## M-phase (P21/c) HfO₂ (-111) film with 6 layers of metal ions and vacuum on both sides, Lu-doped in the top cation layer, 2 Lu on Hf sites and 1 oxygen vacancy per 44 Å², unpassivated
LDA on r2SCAN+rVV10 geometries results
remark: the same calculation in r2SCAN+rVV10 missed its lab check
segregation energy from the film's middle (negative if favorable): -0.943 eV per Lu